crystal & symmetry & case & theory & remark & result \\
\hline
cubic ZnV$_2$Se$_4$ & Fd-3m & - & DFT (LDA) & - & maximum spin magnetic moment on a single atom 1.789 Bohr magnetons \\
rhombohedral La$_2$FeAlO$_6$ & R-3 & ε_[0001] = -1.5%, uniaxial & DFT-PBEsol & doubtful & maximum spin magnetic moment on a single atom 2.035 Bohr magnetons; energy difference ΔE with respect to the unstrained lattice 48.10 meV atom⁻¹ \\
Rb6Co2O5 & P42/mnm & - & DFT-r2SCAN & - & maximum spin magnetic moment on a single atom 2.460 Bohr magnetons \\
monoclinic La$_3$Re$_2$O$_{10}$ & C2/m & - & LAK & - & maximum spin magnetic moment on a single atom 0.354 Bohr magnetons \\